DFT results

bare W(110) slab, HfCl4 adsorbed on a full inhibitor layer of trimethoxy(propyl)silane (bound by Si(nPr)(OMe)3 → SiC5H13O2* + CH2O* + ½ H2; 2.0 per nm²), 1.48 nm² surface unit cell by transition-state theory on r²SCAN+rVV10 (remark: not checked against measurements; a state may have taken a lower form of the layer; with estimated vibrations) => log10 of the prefactor of molecular desorption in s⁻¹ (250 °C) 18.3